Computed values

Q: What does r²SCAN+rVV10 give for a shorted SrNbO3(001)/KNbO3(001)/SrNbO3(001) MFM stack (tetragonal P4mm ferroelectric, NbO2 electrode termination) (17 cation planes thick, ending in KO, cubic perovskite SrNbO3 strained to fit the film, started as one domain, polarity named as it started, planes counted from the interface that the polarization points away from) (remark: not checked against measurements; the film split into two opposed domains, so its polarization and field are only means)?
A: The mean net Bader charge on the cations of cation layer 1 is 0.83 e, the mean net Bader charge on the cations of cation layer 2 is 2.80 e, the mean net Bader charge on the cations of cation layer 3 is 0.83 e, the mean net Bader charge on the cations of cation layer 4 is 2.83 e, the mean net Bader charge on the cations of cation layer 5 is 0.83 e and the mean net Bader charge on the cations of cation layer 6 is 2.83 e.

Q: What does r²SCAN+rVV10//rev-vdW-DF2 give for the reaction C2H4* → 2 CH2* on Al/Cu-terminated η2-CuAl(001) (axes b < c < a) (remark: the same calculation in rev-vdW-DF2 missed its lab check; a much lower path may exist)?
A: The activation energy from the adsorbed reactant is 2.27 eV and the apparent activation barrier, referenced to the gas-phase reactant is 0.89 eV.

Q: What does DFT-r2SCAN give for the Cl interstitial in MoN in Pnma (a further low-energy defect structure, host N dislodged to an off-lattice position by Cl taking its site, 6 Mo and 8 N around the Cl atom, which lies 0.10 Å from the closest ideal N site)?
A: The minimum Cl-Mo distance is 2.34 angstrom and the minimum Cl-N distance is 2.82 angstrom.

Task: estimate the DFT-r2SCAN result for wurtzite ZnO with Li on 16.7% of the cation sites and In on 16.7% of the cation sites (stress-free, one quasi-random Zn32Li8In8O48 cell, lowest unconstrained path found for polarization reversal in 48 formula units) (remark: not checked against measurements).
Answer: switching barrier E_b 33.4 meV per formula unit